DFT results

PBEsol+SOC gives Rh5Ni in P4/mmm a density of electronic states g(E) within roughly 0.2 eV on either side of the Fermi level of 1.461 states/eV per atom.